First-principles data

According to DFT-r2SCAN, B4CO4 (I-4) has a distance to the next valence band of 0.37 eV. According to r2SCAN+rVV10, LaSr$_2$KSe$_4$ (#10) has a distance to the next valence band of 0.00 eV. According to r2SCAN+rVV10, InNa$_3$Rb$_2$Br$_6$ (#12) has a distance to the next valence band of 1.31 eV. According to DFT-r2SCAN, ZnCaTeO$_5$ (#15) has a distance to the next valence band of 0.02 eV. At the r2SCAN+rVV10 level, HfHo$_2$Rb$_2$S$_6$ (#12) shows a distance to the next valence band of 0.00 eV. According to r2SCAN+rVV10, C$_9$H$_7$N$_3$OS (#2) has a distance to the next valence band of 0.04 eV. According to DFT-r2SCAN, Li15(NH)7(NH2) (Pc) has a distance to the next valence band of 0.00 eV. At the r2SCAN+rVV10 level, Ga$_6$Cs$_2$Ge$_3$S$_{14}$ (#164) shows a distance to the next valence band of 1.18 eV. At the DFT-r2SCAN level, Nb$_4$Ag$_2$O$_{11}$ (#9) shows a distance to the next valence band of 0.00 eV. According to r2SCAN+rVV10, C$_{18}$H$_{13}$BrSe (#2) has a distance to the next valence band of 0.00 eV. According to r2SCAN+rVV10, AgLi$_2$SbBr$_6$ (#146) has a distance to the next valence band of 0.49 eV. At the r2SCAN+rVV10 level, K3InCl6 (P21/c) shows a distance to the next valence band of 0.00 eV. According to r2SCAN+rVV10, Zn$_5$CsCl$_{11}$ (#12) has a distance to the next valence band of 0.02 eV. According to r2SCAN+rVV10, TiTl$_2$S$_4$ (#61) has a distance to the next valence band of 0.00 eV. According to DFT-r2SCAN, VTaO$_5$ (#62) has a distance to the next valence band of 0.00 eV. According to DFT-r2SCAN, LiTiO(PO4) (Pnma) has a distance to the next valence band of 0.00 eV. According to DFT-r2SCAN, Ca2ZnPN (P21/m) has a distance to the next valence band of 0.58 eV. According to r2SCAN+rVV10, LaCaO$_2$I (#11) has a distance to the next valence band of 0.00 eV. At the DFT-r2SCAN level, GaTaO4 (C2/m) shows a distance to the next valence band of 0.01 eV. According to r2SCAN+rVV10, Mg$_2$Rb$_3$Br$_2$Cl$_5$ (#139) has a distance to the next valence band of 0.00 eV. At the DFT-r2SCAN level, K6BaO4 (P63mc) shows a distance to the next valence band of 0.00 eV. At the r2SCAN+rVV10 level, CdRb$_2$CsCl$_5$ (#140) shows a distance to the next valence band of 0.00 eV. At the r2SCAN+rVV10 level, ZrF$_4$·3H$_2$O (#14) shows a distance to the next valence band of 0.00 eV. According to r2SCAN+rVV10, MgYCsSe$_3$ (#11) has a distance to the next valence band of 0.03 eV.